{"formula": "YHfN2", "sg": "R-3m", "xc": "r2SCAN", "incompressibility [GPa]": 223}
{"formula": "Cu2GeTe2S", "sg": "Imm2", "xc": "r2SCAN", "incompressibility [GPa]": 61}
{"formula": "BaAl4S7", "sg": "Pmn21", "xc": "r2SCAN", "incompressibility [GPa]": 35}
{"formula": "ScCoC2", "sg": "P4/nmm", "xc": "r²SCAN+rVV10", "incompressibility [GPa]": 220}
{"formula": "TiNbTc2", "sg": "Fm-3m", "xc": "r²SCAN+rVV10", "incompressibility [GPa]": 239}
{"formula": "Mn4Al11", "sg": "P-1", "xc": "r2SCAN", "incompressibility [GPa]": 92}
{"formula": "Ba4ZrNb9O18", "sg": "I4/mmm", "xc": "r2SCAN", "incompressibility [GPa]": 191}
{"formula": "α-nickel molybdate", "xc": "r²SCAN+U", "incompressibility [GPa]": 138}
{"formula": "MgHfBr6", "sg": "P-31c", "xc": "r²SCAN+rVV10", "incompressibility [GPa]": 16}
{"formula": "SrPbO3", "sg": "P-1", "xc": "r2SCAN", "incompressibility [GPa]": 65}
{"formula": "Ba2Zr3VF20", "sg": "P1", "xc": "r2SCAN", "incompressibility [GPa]": 43}
{"formula": "Ac3SnSe2", "sg": "C2/c", "xc": "r²SCAN+rVV10", "incompressibility [GPa]": 58}
{"formula": "stannite CuZn2GaS4", "xc": "r²SCAN+rVV10", "incompressibility [GPa]": 85}
{"formula": "EuAg4Ga", "sg": "Cmmm", "xc": "r2SCAN", "incompressibility [GPa]": 75}
{"formula": "Cd4Se3S", "sg": "Pmm2", "xc": "r²SCAN+rVV10", "incompressibility [GPa]": 56}
{"formula": "Mg6SiO8", "sg": "Fm-3m", "xc": "r2SCAN", "incompressibility [GPa]": 159}